Calculated properties

Formula; Symmetry; Functional; Imaginary part of the dielectric constant due to interband transitions at 0.5 eV; Imaginary part of the dielectric constant due to interband transitions at 0.75 eV; Imaginary part of the dielectric constant due to interband transitions at 1 eV; Imaginary part of the dielectric constant due to interband transitions at 1.25 eV; Imaginary part of the dielectric constant due to interband transitions at 1.5 eV; Imaginary part of the dielectric constant due to interband transitions at 2 eV
Cu2Ge2Tm; I4/mmm; DFT-r2SCAN; 20; 30; 31; 27; 27; 15